Formula & Space group & Case & Method & Remark & E_surf [J/m^2] \\
\hline
Cd₁₂As₇Te₂ & C2/m, No. 12 & (20-1) surface plane & r²SCAN & perhaps lowered by a distortion & 0.38 \\
BeAl₂C₂ & P1, No. 1 & (001) surface plane & GGA-PBEsol & - & 1.47 \\
hexagonal ReB₂ & - & (20-21) surface plane & r²SCAN & - & 3.71 \\
Dy₂O₂(O₂) & C2/m, No. 12 & (001) surface plane & r²SCAN & - & 1.09 \\
TaO & C2/m, No. 12 & (100) surface plane & r²SCAN & - & 1.42 \\
KBa₃Al₅SiO₁₂Te & P2, No. 3 & (110) surface plane & r²SCAN & perhaps lowered by a distortion & 0.95 \\
(CO₂)(SO₂F₂) & P-42₁m, No. 113 & (210) surface plane & r2SCAN+rVV10 & - & 0.12 \\
Nb₄O₅ & P4₂/nmc, No. 137 & (111) surface plane & r²SCAN & - & 1.88 \\
SrCaBiTaO₆ & P2₁, No. 4 & (100) surface plane & r²SCAN & - & 0.91 \\
PbGe₅₁ & R3, No. 146 & (12-32) surface plane & r²SCAN & - & 1.11 \\
KLaTa₂O₇ & P4₁22, No. 91 & (101) surface plane & GGA-PBEsol & - & 1.19 \\
Pm₂Sn₂O₇ & Fd-3m, No. 227 & (110) surface plane & r2SCAN+rVV10 & - & 2.30 \\
SnGeTeS & R3m, No. 160 & (10-14) surface plane & r2SCAN+rVV10 & - & 0.31 \\
GaSbTe & Pnma, No. 62 & (101) surface plane & r²SCAN & - & 0.36 \\
MnCo₃B₄ & Pm, No. 6 & (210) surface plane & r²SCAN & - & 2.04 \\
Al₃VN₄ & P6₃/mmc, No. 194 & (10-12) surface plane & r²SCAN & - & 2.43 \\
pyrochlore Pb₂Ta₂O₇ & - & (211) surface plane & r2SCAN+rVV10 & - & 0.92 \\
KPt₄Si₄ & I422, No. 97 & (110) surface plane & r²SCAN & - & 0.78 \\
Ge(SeO₃)₂ & Pa-3, No. 205 & (111) surface plane & r2SCAN+rVV10 & - & 0.91 \\
MnSi₂ & I4/mmm, No. 139 & (102) surface plane & r²SCAN & - & 1.74 \\
Tb2SiO5 & P21/c & (10-1) surface & r²SCAN & - & 0.91 \\
hexagonal Pd₂Ge & P-62m, No. 189 & (11-21) surface plane & r²SCAN & - & 1.27 \\
Al5Mo7N14 & C2221 & (111) surface & r²SCAN & - & 2.59 \\
GaAlSbAs & R3m & (01-15) surface & r2SCAN+rVV10 & - & 0.89 \\